First-principles data

1. ordered W<sub>0.5</sub>Mo<sub>0.5</sub>S<sub>2</sub>, free-standing 2D crystal, ε<sub>biax</sub> = +2% in plane: DFT-PBE electron affinity (EA) 4.4 eV